Computed values

PBEsol gives Ga₆P₃NSb₂ in Cm (remark: doubtful: the cell and its end members may not have kept one structure) an energy relative to the composition-weighted average of Ga₃P₂Sb and Ga₃N₂Sb in their Cm forms of 54.75 meV atom⁻¹.